{"formula": "CuPO3", "sg": "Pnma", "xc": "r2SCAN+rVV10", "theoretical density [g/cc]": 3.63, "E_hull (compound itself excluded from the hull) [meV/atom]": 122, "crystal binding energy relative to isolated atoms [eV atom⁻¹]": 4.93}
{"formula": "LaY2ScNi4", "sg": "Pmm2", "xc": "r2SCAN", "theoretical density [g/cc]": 6.26, "E_hull (compound itself excluded from the hull) [meV/atom]": 39, "crystal binding energy relative to isolated atoms [eV atom⁻¹]": 4.69, "D(EF) [per eV per atom]": 0.63}
{"formula": "Ti5CN3", "sg": "R3", "xc": "r2SCAN", "total magnetic moment per atom [μB per atom]": 0.00}
{"formula": "LiAl2TaW2N6", "sg": "C222_1", "xc": "r2SCAN", "formation energy [eV atom⁻¹]": -1.16}
{"formula": "WO(PO4)F(010) slab", "sg": "Cmcm", "xc": "HSE06, as a correction to r2SCAN+rVV10", "HSE06 ionization potential [eV]": 10.50, "EA (HSE06, most stable surface) [eV]": 5.91}
{"formula": "BaCu2GeSe4", "sg": "P3_121", "case": "arsenic atom occupying a selenium lattice site", "xc": "r2SCAN, against HSE06's band edges", "acceptor transition level relative to the valence band maximum [eV]": 0.77, "min(ET − EV, EC − ET) for the deepest defect level [eV]": 0.77, "classical energy barrier to non-radiative capture at the defect [eV]": 0.94}
{"formula": "K2TlBiSe3", "sg": "P2_13", "xc": "r2SCAN+rVV10", "shear elastic modulus [GPa]": 10, "Young modulus [GPa]": 25}
{"formula": "Ag12Ti5SnS18", "sg": "P1", "case": "chlorine atom occupying a sulfur lattice site", "xc": "the study of a defect (r2SCAN+rVV10, against HSE06's band edges, with one trapped carrier's self-interaction removed)", "defect formation energy (DFE) with EF at the center of the band gap, under defect-favoring growth conditions [eV]": -0.02}
{"formula": "Ba3Ti2O6(O2)", "sg": "C2/m", "xc": "r2SCAN+U+rVV10", "V/N [Å^3/atom]": 14.4}
{"formula": "Y5TaN6", "sg": "P63/mmc", "xc": "r2SCAN", "bulk elastic modulus [GPa]": 195}
{"formula": "Fe3InTe3", "sg": "P2_1/m", "xc": "a learned potential, on slabs that it relaxed and DFT didn't", "Wulff-averaged surface energy from slabs optimized by a machine learning interatomic potential without DFT relaxation [J/m2]": 0.41, "Wulff area fraction of the main facet family from slabs relaxed with a machine-learning potential but not with DFT [%]": 23, "Wulff shape flatness (MLIP-relaxed slabs, no DFT relaxation)": 1.01, "equilibrium morphology elongation (slabs optimised with an ML potential, not with DFT)": 2.03, "sphericity of the equilibrium crystal shape from slabs relaxed with a machine-learning potential rather than DFT": 0.87}
{"formula": "Sc6Ni5(001) slab", "sg": "Immm", "case": "treated as non-magnetic", "xc": "r2SCAN", "surface energy per unit area [J/m2]": 1.28}
{"formula": "KBF4", "sg": "P213", "xc": "HSE06", "calculated Eg [eV]": 10.25}
{"formula": "CaMg2P2", "sg": "P-3m1", "xc": "HSE06", "formation energy [eV atom⁻¹]": -1.08}
{"formula": "Li15W4O20", "sg": "P-1", "xc": "r2SCAN+U", "bulk elastic modulus [GPa]": 81}
{"formula": "Ti5C3O2", "sg": "R-3m", "xc": "r2SCAN", "theoretical density [g/cc]": 5.05, "E_hull (compound itself excluded from the hull) [meV/atom]": 29, "crystal binding energy relative to isolated atoms [eV atom⁻¹]": 6.95, "D(EF) [per eV per atom]": 0.30}
{"formula": "HfTi2Au6(310) slab", "sg": "Immm", "xc": "r2SCAN", "work function Φ [eV]": 4.67}
{"formula": "CsTh3N4", "sg": "R-3m", "xc": "r2SCAN+rVV10", "formation energy [eV atom⁻¹]": -1.53}
{"formula": "VO(NO3)3", "sg": "P2_1/c", "xc": "G0W0 with the Bethe-Salpeter equation (from r2SCAN)", "calculated optical gap E_opt from G_0W_0 plus the Bethe-Salpeter equation [eV]": 3.58, "lowest G₀W₀-BSE excitation energy at Q = 0 [eV]": 3.61, "calculated electron–hole binding energy counted in the optical gap E_opt [eV]": 2.70}
{"formula": "CoNi2Cu4", "sg": "I4/mmm", "xc": "r2SCAN", "formation energy [eV atom⁻¹]": 0.01}
{"formula": "Cs8Zr4Ti12O35Te", "sg": "P1", "xc": "G₀W₀@r2SCAN (with r2SCAN's spin-orbit coupling added)", "calculated direct QP gap (G₀W₀+SOC) [eV]": 4.20, "calculated offset of the smallest direct gap above the band gap in G0W0 with SOC [eV]": 0.02}
{"formula": "Ba3Lu2O5Cl2", "sg": "I4/mmm", "xc": "r2SCAN", "calculated min. direct gap [eV]": 3.93}
{"formula": "chromium monoboride", "sg": "Pnma", "xc": "r2SCAN", "shear elastic modulus [GPa]": 190, "Young modulus [GPa]": 435}
{"formula": "ZrMnSi", "sg": "P-62m", "xc": "r2SCAN", "V/N [Å^3/atom]": 16.3}
{"formula": "Nb15O37", "sg": "C2/m", "xc": "r2SCAN", "formation energy [eV atom⁻¹]": -2.88}
{"formula": "Sr3Hg9TeS11", "sg": "P1", "xc": "r2SCAN+rVV10", "shear elastic modulus [GPa]": 15, "Young modulus [GPa]": 36}
{"formula": "MgZnI4", "sg": "Pnma", "xc": "r2SCAN+rVV10", "formation energy [eV atom⁻¹]": -0.91}
{"formula": "K3(SH)2(SeH)", "sg": "P-1", "xc": "r2SCAN", "formation energy [eV atom⁻¹]": -0.88}
{"formula": "MnGa3Nb11WO36", "sg": "P1", "xc": "r2SCAN", "remark": "the magnetic order is undecided", "largest atomic magnetic moment [Bohr magnetons]": 4.06}
{"formula": "cubic rubidium magnesium trifluoride", "xc": "r2SCAN", "total magnetic moment per atom [μB per atom]": 0.00}
{"formula": "Hf6Ta3Sn4C6", "sg": "P-3m1", "xc": "r2SCAN", "V/N [Å^3/atom]": 15.7}
{"formula": "HfZr2TiC2N2", "sg": "Cmmm", "xc": "PBEsol", "theoretical density [g/cc]": 8.32, "E_hull (compound itself excluded from the hull) [meV/atom]": 37, "D(EF) [per eV per atom]": 0.26}